- Ga5AlP5As (Pm), tin-on-gallium substitution (site 1 of 5), 1 in 10: PBE computed maximum gap around the Fermi energy 1.222 eV, computed ε(lowest unoccupied) − ε(highest occupied) 0.000 eV
- silver chromium disulfide (AgCrS2) (R3m), neutral missing silver atom, 28-atom cell, from the pure elements: LDA (remark: doubtful: it includes the strain energy of another functional's geometry) formation energy 0.28 eV